[r²SCAN] BeSiP2 [I-42d]: electronic permittivity by r2SCAN = 8.68
[r²SCAN] Cu4(SO4)Te [No. 198]: electronic permittivity by r2SCAN = 7.83
[r²SCAN] Y2ZrO5 [No. 62]: electronic permittivity by r2SCAN = 3.94
[r²SCAN] GaV3O9 [No. 15]: electronic permittivity by r2SCAN = 3.82
[r²SCAN] AlSiSe3 [No. 148]: electronic permittivity by r2SCAN = 6.57
[r²SCAN] K3Cd2SbO6 [No. 12]: electronic permittivity by r2SCAN = 3.55
[r²SCAN] chalcopyrite copper gallium telluride [No. 122]: electronic permittivity by r2SCAN = 11.52; vs experiment: electronic permittivity 8 (chalcopyrite, from refractive index squared)
[r²SCAN] zinc aluminum telluride [No. 82]: electronic permittivity by r2SCAN = 7.37
[r²SCAN] ordered CuAlTe0.5S1.5 [No. 5]: electronic permittivity by r2SCAN = 6.75
[r²SCAN] Ba2MgH6 [No. 164]: electronic permittivity by r2SCAN = 4.42
[r²SCAN] Bi7Ta3O18 [No. 12]: electronic permittivity by r2SCAN = 5.73
[r²SCAN] zabuyelite (lithium carbonate): electronic permittivity by r2SCAN = 2.34